First-principles data

Si(001)/ScSi(010) heterointerface with Sb atoms occupying Si sites, sheet concentration of 1.69×10¹⁴ atoms/cm² | HSE06 (remark: a lone dopant may differ; an idealized interface; the same calculation in r2SCAN failed its lab check) | substitutional impurity energy in the bulk of the silicon, referenced to the principal interfacial site 1.24 eV | energy at the substitutional site in the third Si atomic layer relative to the main interface site 1.30 eV | relative energy when substituting for Si in the first Si atomic layer (main interface site = 0) 0.00 eV | energy for Si-site substitution in the ScSi interior with respect to the main interfacial site 0.44 eV
ZrRh3(100) [Pm-3m] grown on tin monoxide (001) [P4/nmm] | r2SCAN+rVV10 (remark: this method failed a lab check: work of separation) | work of separation 2.31 J/m²